DFT results

GGA-PBEsol gives the ledge along [011] on the (100) surface terminated by the Al layer of cubic RuAl [Pm-3m, #221] (unreconstructed, one layer high, from the vicinal (5 -1 1) surface with terraces 10.5 Å wide, third lowest-energy edge termination in PBEsol at midway chemical potentials, whose least coordinated atom is Al with 7 neighbours, with 1 fewer Al atom per period than the crystal and its terraces would have, for the Ru atom with 12 neighbours within 3.09 Å) an outward displacement from the bulk position normal to the vicinal surface of 0.07 Å, a mean bond strain with respect to the bulk crystal of -0.6 % and an ε<sub>d</sub> − E<sub>F</sub> (occupied states only) of -2.23 eV.

GGA-PBEsol gives the [1-10]-oriented step edge on the (110) face of MoSi<sub>2</sub> (C11b structure, unreconstructed, one layer high, from the vicinal (1 1 -1) surface with terraces 7.8 Å wide, lowest-energy edge termination in PBEsol at midway chemical potentials, whose least coordinated atom is Si with 5 neighbours, with 1 more Si atom per period than the crystal and its terraces would have, for the Si atom with 5 neighbours within 3.13 Å) an outward displacement from the bulk position normal to the vicinal surface of -0.21 Å and a mean bond strain with respect to the bulk crystal of -1.8 %.